Computed values

[r2SCAN+rVV10] cubic magnesium scandium telluride (MgSc6Te8) [No. 225]: Sc 3d electron count per atom (filled states) = 1.9, occupied Sc 3d band centre relative to EF = -3.05 eV, Te 5s electron count per atom (filled states) = 1.7, occupied Te 5s band centre relative to EF = -12.43 eV, Te 5p electron count per atom (filled states) = 4.8, occupied Te 5p band centre relative to EF = -4.08 eV
[DFT-r2SCAN] tetragonal EuCmV2O8 [No. 119]: Cm 5f orbital occupancy per atom = 7.1, mean energy of filled Cm 5f states referenced to the top of the valence band = -0.44 eV, V 3d electron count per atom (filled states) = 2.9, V 3d-band center vs. VBM (occupied states) = -3.61 eV, O 2p electron count per atom (filled states) = 4.8, O 2p-band center vs. VBM (occupied states) = -2.58 eV